## tetragonal Cs4Rb4Te3Se (space group I4mm)
SevenNet-0 (machine-learned potential) results
polycrystalline transverse sound velocity: 1.137 km/s
elastic-constant Debye temperature TD: 100.0 K

## tetragonal Ga2Sn4BiAs (space group I-4)
r2SCAN meta-GGA results
polycrystalline transverse sound velocity: 2.052 km/s
elastic-constant Debye temperature TD: 215.4 K

## trigonal RbKGeF6 (space group P3m1)
SevenNet-0 (machine-learned potential) results
polycrystalline transverse sound velocity: 1.509 km/s
elastic-constant Debye temperature TD: 198.2 K

## Mg4ZrTi3O12 (space group P-1)
DFT (PBEsol) results
polycrystalline transverse sound velocity: 4.905 km/s
elastic-constant Debye temperature TD: 749.4 K

## monoclinic MgAg2SnTe3Se (space group Cm)
SevenNet-l3i5 (machine-learned potential) results
polycrystalline transverse sound velocity: 1.462 km/s
elastic-constant Debye temperature TD: 153.0 K

## orthorhombic Sr3Zn6Ga3PbGe2 (space group Fmm2)
PET-OMAD-S (machine-learned potential) results
polycrystalline transverse sound velocity: 2.158 km/s
elastic-constant Debye temperature TD: 260.8 K

## monoclinic La2IrRh2Hg (space group C2/m)
PET-MAD-S 1.6 (machine-learned potential) results
polycrystalline transverse sound velocity: 1.804 km/s
elastic-constant Debye temperature TD: 222.1 K

## monoclinic Hf3Ni2Si3Ge (space group Cm)
PET-OMat-S (machine-learned potential) results
polycrystalline transverse sound velocity: 2.854 km/s
elastic-constant Debye temperature TD: 381.1 K

## orthorhombic Fe3Ni3Pt8In2 (space group Fmm2)
MACE-MPA-0 (machine-learned potential) results
polycrystalline transverse sound velocity: 2.159 km/s
elastic-constant Debye temperature TD: 293.8 K

## Rh2Pt4In3Sn5 (space group Pm)
PET-OMat-S (machine-learned potential) results
polycrystalline transverse sound velocity: 1.651 km/s
elastic-constant Debye temperature TD: 199.5 K

## tetragonal Ba4Na4Se3SF4 (space group I4mm)
PET-MAD-S 1.6 (machine-learned potential) results
polycrystalline transverse sound velocity: 2.263 km/s
elastic-constant Debye temperature TD: 260.0 K

## monoclinic MgAgInSe2S (space group Cm)
N12 results
polycrystalline transverse sound velocity: 1.841 km/s
elastic-constant Debye temperature TD: 209.0 K